First-principles data

## Mg2SeS [P4/mmm], bands: hse06, direction: slowest, kelvin: 600, field: 100, length: 50
ensemble Monte Carlo (on r²SCAN's valleys corrected by HSE06) results
drift velocity of electrons at 100 kV/cm and 600 K, in the slowest direction: 0.48 10⁷ cm/s
mean energy of electrons at 100 kV/cm and 600 K, in the slowest direction: 0.119 eV
mean velocity of electrons over their first 50 nm at 100 kV/cm and 600 K, in the slowest direction: 0.45 10⁷ cm/s
electron mobility along the field by Monte Carlo at 600 K, in the slowest direction: 50 cm²/(V s)